{"compound": "α-cristobalite SiO2(101) with 4.9 single silanols per nm²", "system": "band of the bend of CH bonded to two C and Hf (mixed with the C-C stretch of CH bonded to two C and Hf; the 2nd highest in wavenumber of 4 such; 6 modes per cell) at the reacting site after the step O-H* + Hf(MeCp)2Me(OMe) → O-Hf(MeCp)2Me* + MeOH, 1.6 nm² cell", "method": "r2SCAN+rVV10", "remark": "the product may have lower forms", "share of the named motion in the band [%]": 65}